V_O in a-Ga-Zn-O (Ga:Zn = 1:5), 150-atom sample no. 5 / HISS + transition-state theory with r2SCAN prefactors (remark: a learned potential made the glass; not checked against measurements) / log10 of the defect diffusion coefficient in cm²/s for charge state +2 at 100 °C: -21.5 / log10 of the defect diffusion coefficient in cm²/s for charge state +2 at 200 °C: -17.3 / log10 of the defect diffusion coefficient in cm²/s for charge state +2 at 300 °C: -14.5 / log10 of the defect diffusion coefficient in cm²/s for charge state +2 at 400 °C: -12.6
amorphous HfF4, reaction Hf(NH3)* + 4 F* → Hf vacancy + HfF4(NH3)(g) at a top Hf atom (originally bonded to 6 F), 1.39 nm² cell / ωB97M-V//r2SCAN+rVV10 (remark: not checked against measurements; one site of one small amorphous model) / ΔE_des of the etch product: 3.66 eV